Calculated properties

4H-SiC in P6₃mc, #186, bismuth substituting for carbon, 4H polytype, C(h) site, q = +1, no phonon-carrier scattering, defect concentration 1×10²⁰ cm⁻³, directionally averaged
functional: HSE06 (partly with r²SCAN force constants) + T-matrix and Boltzmann transport
remark: the same calculation in r2SCAN missed its lab check on dopants that give free carriers; the defect's scattering is probably a little low; from a small supercell, whose images affect the defect strongly
LTC at 300 K with the defect modelled solely by changes in interatomic force constants: 293 W/mK